Computed values

α-cristobalite SiO2(101) surface with 4.9 single silanol groups per nm², band of the symmetric Si-O stretch of O bonded to C and Si (mixed with the skeletal bend at Si bonded to C and three O; one mode per cell) at the reacting site after the step O-H* + Si(nPr)(OMe)3 → O-Si(nPr)(OMe)2* + MeOH, cell covering 1.6 square nanometres; r2SCAN+rVV10 (remark: not checked against measurements; the product may have lower forms); infrared intensity (per cell, field normal to the surface): 22 km/mol
(0001) face of beta-Si3N4 carrying 6.0 NH2 sites and 6.0 NH sites per nm², band of the symmetric N-H stretch of weakly hydrogen-bonded NH2 bonded to Si (one mode per cell) at the reacting site before the step N-H* + B2H6 → N-B2H5* + H2, cell covering 1.5 square nanometres; DFT (PBEsol) (remark: not checked against measurements; rough, from few k-points); infrared intensity (per cell, summed over both in-plane directions): 230 km/mol